Calculated properties

At the HSE06 ΔSCF on r²SCAN geometries level, a Ga atom (neighbours O at 1.85, 1.86, 1.87 and 1.90 Å; nearest metal Zn at 2.85 Å; 2.44 Å from the defect) at interstitial H (charge +1; as a hydroxyl; nearest metals Ga at 2.4 Å, Zn at 2.6 Å, Zn at 2.8 Å, Ga at 2.8 Å and In at 3.0 Å) in a-InGaZnO (In:Ga:Zn = 1:1:2) (remark: not checked against measurements; a learned potential made the glass; without the cell's charged background, about 0.2 eV higher per unit of positive charge) shows a core-level Ga 2p binding-energy shift (relative to its element's mean in the defect-free film) of 0.26 eV.

At the DFT-HSE06 level, the molecular O2 interstitial defect in amorphous InGaO (In/Ga = 1/1) (at the edge of a void, where it stays an S = 1 O2 molecule at net charge 0, neither O attached to a metal atom) (remark: a learned potential made the glass; not checked against measurements, and a related check on crystals missed; one site in one model) shows an effective correlation energy U of 0.59 eV.

According to rev-vdW-DF2, an ordered monolayer of the thiol C4H10S (R-SH → RS* + ½ H2, R = butyl) on bare Ir(111) (remark: not checked against measurements; a thicker slab probably binds a little more strongly; a small difference, which magnifies errors) has a reaction energy per added molecule (on going from 3.93 to 4.49 per nm², negative if favourable) of -1.6 eV and a reaction energy per added molecule (on going from 4.49 to 5.24 per nm², negative if favourable) of -1.3 eV.

According to DFT-HSE06, near-interfacial nitrogen vacancy in the Si3N4/Si(001) system (within a-Si3N4, 0.3 Å beyond interface 1, first shell of 3 Si) (remark: one site in one model; the defect moves or rebonds away from this site) has a net spin moment (charge state -1) of 0.00 μB and a shortest distance across the vacancy, Si-Si (charge state -1) of 2.57 Å.

At the r²SCAN+rVV10 level, a C atom (in C5H7O; bonded to 3 H and C; one of 2 alike) of reacted acetylacetone (enol) (split into C5H7O (on Si) and OH (on Si)) on Si(100)-p(2×2) (clean, buckled dimers) (adsorption density 0.85 nm⁻²) (remark: other products may be lower) shows a shortest bond length C-H of 1.09 Å, a longest bond length C-H of 1.10 Å, a bond length C-C of 1.50 Å and a height above the adsorbate-free surface's top heavy atom of 2.2 Å.

At the DFT-HSE06 level, tellurium atom replacing sulfur in a free-standing 1T-ZrS2 monolayer (remark: a lower bound, as the guest's own compounds aren't counted; not checked against measurements) shows a formation energy when neutral (Zr-rich, with Te from solid Te) of -1.55 eV and a formation energy when neutral (S-rich, with Te from solid Te) of 1.10 eV.

According to LAK with a full core hole on r²SCAN geometries, an O atom (of a hydroxyl; neighbours In at 2.22 Å (which has 5 O), In at 2.25 Å (6 O), In at 2.30 Å (5 O); H at 0.969 Å; 0.97 Å from the defect) at interstitial H (charge +1; as a hydroxyl; nearest metals In at 2.6 Å, In at 2.7 Å, In at 2.7 Å, Zn at 2.7 Å and Zn at 3.6 Å) in a-InGaZnO4 at a low density of 5.24 g/cm³ (remark: such values missed their lab check; a learned potential made the glass) has a shift of the onset of the O K-edge absorption (relative to the same atom without the defect) of 2.03 eV and a shift of the centroid of the O K-edge absorption (relative to the same atom without the defect) of 0.88 eV.

At the transition-state theory with Eckart tunneling on PBE0-D3(BJ)//ωB97X-D3(BJ) level, the gas-phase abstraction Ni(EtCp)2 + H → Ni(cyclo[C(CH2CH2)CHCHCHCH])(EtCp) + H2 (remark: not checked against measurements; spin-contaminated; part of the path wasn't followed, so the barrier may be higher) shows a log10 of the rate constant in cm³ molecule⁻¹ s⁻¹ (100 °C, high-pressure limit) of -15.0, a log10 of the rate constant in cm³ molecule⁻¹ s⁻¹ (200 °C, high-pressure limit) of -14.2, a log10 of the rate constant in cm³ molecule⁻¹ s⁻¹ (300 °C, high-pressure limit) of -13.7 and a log10 of the rate constant in cm³ molecule⁻¹ s⁻¹ (400 °C, high-pressure limit) of -13.2.

According to CCSD(T)//PBE0-D3(BJ), the gas-phase reaction [In(OH)]2 → 2 In(OH) (remark: not checked against measurements) has a dissociation enthalpy at 298 K of 152.0 kJ/mol.

At the DFT-r2SCAN level, a single interstitial Ga atom in a-Si2N2O (q = +2, average of the lowest-energy sites of the cells) (remark: a learned potential made the glass; the guest binds to a flaw of the glass in some cells) shows a Bader charge of Ga of 1.28 e and a net spin moment of 1 μB.

According to CCSD(T)//ωB97X-D3(BJ), the gas-phase dissociative electron attachment e⁻ + CHF=CF → C2HF + F⁻ (parent molecule: 1,2-difluorovinyl radical) (remark: not checked against measurements) has a thermochemical threshold energy at 0 K of -1.05 eV.

At the ωB97M-V//ωB97X-D3(BJ) level, gaseous RuHCl (name: chlorohydridoruthenium) shows a Ru 4d share of the extra electron's orbital in the relaxed anion of 48 %, a Ru 5s share of the extra electron's orbital in the relaxed anion of 45 %, a H 1s share of the extra electron's orbital in the relaxed anion of 5 % and a root-mean-square radius of the extra electron's orbital in the relaxed anion of 1.7 Å.

According to DFT-HSE06, a complex of zinc-site tin and a missing zinc atom in wurtzite ZnO (charge +2, spin 1, about Cs symmetry, nucleus: Zn with 4 O at 1.97 to 1.98 Å, 3.55 Å from the atom with the most spin, mean of 2 alike) has a quadrupole coupling eQVzz/h of ⁶⁷Zn of -1.79 MHz, a field-gradient asymmetry η of 0.47, a net spin on the atom (in its Voronoi cell) of -0.001 electrons, a net p spin on the atom (in its PAW sphere) of -0.001 electrons and a net d spin on the atom (in its PAW sphere) of 0.001 electrons.

According to PBE0-D3(BJ)//ωB97X-D3(BJ), the H⁻ + GaHF⁺ ion-pair channel of gas-phase GaH2F under electron impact (remark: not checked against measurements) has a thermochemical threshold energy at 0 K of 10.58 eV.

At the HISS level, a C dangling-bond trap with three Si back-bonds near the nitridated SiO2/4H-SiC interface on the polar faces (0.9 Å into the 4H-SiC from interface 2, the C face, (000-1), of 4H-SiC against nitrided SiO2, total charge 0, reaction: C• + H2 → C-H + H) (remark: one path at one site in one model; the same calculation in HSE06 missed its lab check) shows an energy of the initial state relative to the neutral dangling bond alone and H2 in the gas of 0.59 eV, an energy of the transition state relative to the neutral dangling bond alone and H2 in the gas of 0.85 eV, an energy of the final state relative to the neutral dangling bond alone and H2 in the gas of 0.65 eV and a reaction energy from separated reactants to separated products of 0.19 eV.

According to rev-vdW-DF2, NO adsorbed on Al-terminated Al3Ti(110) has a zero-point energy change on adsorption of 0.05 eV, a net Bader charge on the adsorbate of -2.32 e, a work function change on adsorption (one adsorbate per 1.4 nm²) of -0.01 eV and a highest harmonic wavenumber of the adsorbate of 733 cm-1.

At the HSE06-D3(BJ)//r²SCAN+rVV10 level, the reaction O-SiH3* + H2O → O-SiH2(OH)* + H2 (co-reactant's ligand exchange; following O-H* + SiH3(NiPr2) → O-SiH3* + HNiPr2; the grafted Si is bonded to one O of the surface) on SiO2(101) surface (α-cristobalite) bearing 4.9 OH/nm² as single silanols (1.63 nm² supercell) (remark: not checked against measurements) shows an adsorption energy before reaction (negative if bound) of -0.70 eV, a reaction energy (from the separated reactants to the separated products) of -1.21 eV, a reaction energy (from the separated reactants to the separated products, at the best site found) of -1.27 eV, a reaction energy (from the separated reactants to the adsorbed products, before desorption) of -1.32 eV and a desorption energy of the gaseous product of 0.11 eV.

According to optB88-vdW//rev-vdW-DF2, the elementary step CH3NH* + * → CH3* + NH* on Rh(111) (remark: not checked against measurements) has a reaction energy (each species adsorbed separately) of -0.12 eV.

According to r²SCAN-D4//rev-vdW-DF2, solid C3H9NOSi (SMILES CC(C)=NO[SiH3]) (molecular crystal, space group P21/c, 4 formula units per primitive cell) (remark: the same calculation in rev-vdW-DF2 missed its lab check on differences between like compounds; melting and decomposition are ignored) has a log10 of the vapor pressure in Pa (-75 °C) of 1.0, a log10 of the vapor pressure in Pa (-25 °C) of 4.0, a log10 of the vapor pressure in Pa (25 °C) of 5.9 and a sublimation temperature at a vapor pressure of 1 Torr of 215 K.

According to RPBE, bcc Mo Σ23 asymmetric GB (40.5°, (5 -14 3)/(-5 -13 6)) with an interstitial C atom (MLFF-screened site, rank 3 out of 82 counting from the most stable, areal solute concentration 0.66 atoms/nm²) (remark: not checked against measurements) has a segregation energy from its most stable site in bulk Mo (negative if bound) of -2.10 eV.

At the DFT-HSE06 level, N on O's site in amorphous In2O3 (at an O site originally bonded to In at 2.12 Å, In at 2.13 Å, In at 2.26 Å, In at 2.36 Å) (remark: a learned potential made the glass; not checked against measurements, and a related check on crystals missed; one site in one model) shows a transition level above valence band (+1/-1) of 1.39 eV.

According to r²SCAN-D4//ωB97X-D3(BJ), gaseous Ir(MeCp)(C2H4)2 (name: bis(ethylene)(methylcyclopentadienyl)iridium) (remark: not checked against measurements) has a vertical ionization energy of 7.28 eV and an adiabatic ionization energy of 6.78 eV.

At the r²SCAN with HSE06 band edges level, yttrium-site ruthenium in Al5Y3O12 garnet (remark: less sure for a partly filled d or f shell; the host's gap may be too narrow) shows a transition level above valence band (+2/+1) of 1.35 eV, a transition level below conduction band (+2/+1) of 4.90 eV, a transition level above valence band (+1/0) of 2.53 eV, a transition level below conduction band (+1/0) of 3.72 eV, a transition level above valence band (0/-1) of 3.72 eV and a transition level below conduction band (0/-1) of 2.53 eV.

At the r²SCAN+rVV10 level, the etch step (*N)3SiF + HCl(g) → (*N)2SiClF + *NH (HCl breaking the Si-N back bond) on non-crystalline Si3N4 with areal densities of 4.3 fluorine atoms/nm² and 4.3 NH groups/nm² (at the Si atom initially bonded to one F (1.58 Å) and three N (1.73, 1.77, 1.80 Å), 1.77 Å bond cleaved, 1.16 nm² surface cell) (remark: one patch of a glass that a learned potential made; one site of one small amorphous model; the surface is metastable, as it has a lower form) shows a highest occupied level of the slab (before the step, relative to vacuum) of -6.24 eV and a lowest unoccupied level of the slab (before the step, relative to vacuum) of -2.20 eV.

According to rev-vdW-DF2, the reaction SiCl3OC(CH3)(CHC(CH3)(O))* → acac* + SiCl3* on Si-terminated NiSi2(111) (acac: acetylacetonate) (remark: not checked against measurements; a lower, chelated state may have been missed) has a reaction energy (each species adsorbed separately) of -0.16 eV.

At the PBE0-D3(BJ)//ωB97X-D3(BJ) level, the Cl⁻ + Pt(CO)2⁺ ion-pair channel of gas-phase PtCl(CO)2 under electron impact (remark: not checked against measurements) shows a thermochemical threshold energy at 0 K of 7.65 eV.

At the PBE0-D3(BJ) level, the gas-phase reaction RhCp(CO)(CNMe) → RhCp(CO) + CNMe (CNMe: methyl isocyanide) shows a Rh-C distance to the leaving ligand in the reactant of 1.885 Å, a total Wiberg-Mayer bond order to the leaving ligand of 0.89, a relaxed force constant of the bond that breaks of 294 N/m, a Bader charge on the leaving ligand in the reactant of 0.01 e and an electronic dissociation energy to unrelaxed fragments of 254 kJ/mol.

According to r²SCAN+rVV10//rev-vdW-DF2, SiH3N(CH3)2* → SiH2N(CH3)2* + H* on the Si-terminated tetragonal MoSi2(112) surface (remark: not checked against measurements) has a reaction energy (each species adsorbed separately) of -1.13 eV.

According to scalar-relativistic r²SCAN, an isolated neutral Ru–Pb atom pair (lead projectile, ruthenium target at rest, energies in the laboratory system, classical scattering by the repulsive branch of the lowest state identified) (remark: not checked against measurements) has a nuclear stopping cross section (at 305 eV) of 766 eV Å², a nuclear stopping cross section (at 915 eV) of 1490 eV Å², a nuclear stopping cross section (at 3050 eV) of 2850 eV Å² and a nuclear stopping cross section (at 9150 eV) of 4810 eV Å².

At the transition-state theory on r²SCAN+rVV10 level, MoCl5 adsorbed on a full inhibitor layer of 3-hexyne (bound by hexyne → C6H9* + ½ H2; 3.2 per nm²), less one molecule per cell, on Ru (0001), bare (surface cell area 1.57 nm², p = 10 Pa) (remark: not checked against measurements; with estimated vibrations) shows a log10 of the equilibrium fractional coverage by the intact molecule, ignoring reactions (400 °C) of 0.0.

According to r²SCAN-D4//ωB97X-D3(BJ), the gas-phase dissociative ionization e⁻ + MgEt(OH) → MgEt⁺ + OH + 2 e⁻ (remark: not checked against measurements) has a thermochemical threshold energy at 0 K of 11.04 eV.

According to r²SCAN + one-dimensional multiphonon theory with HSE06 coupling, hafnium-site technetium in monoclinic HfO2 (total magnetization (μB): 1 for q = -4, 0 for q = -5) (remark: one charge is never the lowest (negative U); an unsure charge correction; the repulsion is overstated; such values missed their lab check badly, and real capture can be far faster) has a direct multiphonon capture cross-section at 300 K (electron capture at charge -4) of 2.6e-22 cm².